At the HSE06 with spin–orbit coupling level, the P_Si defect with 1 Ti and 4 Si in its coordination shell at site 5 in plane 1 of the Si/a-Ti₀.₅₀Si₀.₅₀ junction (wide sample 6) shows a segregation energy from the bulk of -0.57 eV and a shift of the electron barrier of -0.064 eV.

At the HSE06 (unrelaxed) level, B_Si at the a-Ti₀.₅₀Si₀.₅₀/Si contact (plane 4, site 1, 4 Si neighbours, wide sample 1) shows a segregation energy from the bulk of -0.97 eV and a shift of the electron barrier of 0.344 eV.